First-principles data

Calculations on monoclinic FeTlSe$_2$ (space group C2/m) (-3% uniaxial strain along [010]) with MACE-MPA-0 (machine-learned potential) (remark: not the ground state) yield a strain energy of 2.719 meV atom⁻¹ and a uniaxial tensile stress (negative in compression) of -1.196 GPa.
Calculations on rock-salt PbTe (space group Fm-3m) (+2.4% shear strain between [110] and [001]) with DFT (r2SCAN) yield a strain energy of 0.966 meV atom⁻¹ and a shearing stress of 0.370 GPa.